Computed values

| Compound | Symmetry | Functional | Result |
|---|---|---|---|
| V4Al5 | C2/m, #12 | DFT (r2SCAN) | average volume of vanadium atoms by Bader partitioning 14.3 Å^3; average volume of aluminum atoms by Bader partitioning 15.1 Å^3 |
| BaPtIn3 | I4mm, #107 | DFT (r2SCAN) | average volume of barium atoms by Bader partitioning 27.7 Å^3; average volume of platinum atoms by Bader partitioning 29.6 Å^3; average volume of indium atoms by Bader partitioning 25.9 Å^3 |
| Y4AuPSe2 | P2/m, #10 | DFT (r2SCAN) | average volume of yttrium atoms by Bader partitioning 15.7 Å^3; average volume of gold atoms by Bader partitioning 35.1 Å^3; average volume of phosphorus atoms by Bader partitioning 31.5 Å^3; average volume of selenium atoms by Bader partitioning 32.3 Å^3 |
| VO(AsO4) | P2_1/c, #14 | DFT (r2SCAN) | average volume of vanadium atoms by Bader partitioning 6.7 Å^3; average volume of arsenic atoms by Bader partitioning 7.6 Å^3; average volume of oxygen atoms by Bader partitioning 14.2 Å^3 |
| Tl2CoI4 | P2_1/m, #11 | r²SCAN+U+rVV10 | average volume of thallium atoms by Bader partitioning 32.9 Å^3; average volume of cobalt atoms by Bader partitioning 14.9 Å^3; average volume of iodine atoms by Bader partitioning 47.4 Å^3 |
| Cs2RbInSb2 | Ibam, #72 | r²SCAN+rVV10 | average volume of cesium atoms by Bader partitioning 44.7 Å^3; average volume of rubidium atoms by Bader partitioning 29.9 Å^3; average volume of indium atoms by Bader partitioning 25.9 Å^3; average volume of antimony atoms by Bader partitioning 56.6 Å^3 |
| Na3CoH6 | Pnma, #62 | DFT (r2SCAN) | average volume of sodium atoms by Bader partitioning 9.6 Å^3; average volume of cobalt atoms by Bader partitioning 11.8 Å^3; average volume of hydrogen atoms by Bader partitioning 10.8 Å^3 |
| ordered Sr0.5Ca0.5Ni2Ge | P-6m2, #187 | DFT (r2SCAN) | average volume of strontium atoms by Bader partitioning 20.2 Å^3; average volume of calcium atoms by Bader partitioning 14.6 Å^3; average volume of nickel atoms by Bader partitioning 17.0 Å^3; average volume of germanium atoms by Bader partitioning 21.5 Å^3 |